Simulation summary

TeSe₂ (space group R3̄m) by optB86b-vdW → mass per unit volume 5.67 g cm⁻³, DOS at the Fermi level 0.004 per eV per atom